Computed values

Crystal  Space group  System  Functional  Remark  Result
MgZn3Ge2Si2N8  P1  -  GLLB-SC  doubtful  directionally averaged hole effective mass (harmonic mean) 0.785 m_0
WMoTe4  Pmma  two-dimensional crystal, 2 ML  rev-vdW-DF2  doubtful  directionally averaged hole effective mass (harmonic mean) 0.551 m_0
α-GeSe  -  two-dimensional crystal, 3 ML  RPBE  doubtful  directionally averaged hole effective mass (harmonic mean) 0.231 m_0
ScInAl2Zn2O8  Pm  -  WC  doubtful  directionally averaged hole effective mass (harmonic mean) 1.790 m_0
CsAg2Cl2I  P21/m  -  PBEsol  doubtful  directionally averaged hole effective mass (harmonic mean) 1.793 m_0
ZnPS3  C2/m  -  rev-vdW-DF2  -  directionally averaged hole effective mass (harmonic mean) 0.653 m_0
In3Se2S  Cm  -  vdW-DF2  -  directionally averaged hole effective mass (harmonic mean) 0.125 m_0
SiCO4  C2221  -  r²SCAN  -  directionally averaged hole effective mass (harmonic mean) 1.940 m_0; maximum phonon frequency at Γ (simulation cell) 1223 cm⁻¹; ΔE_mix vs. P41212 SiO2 and P41212 CO2 13.45 meV/atom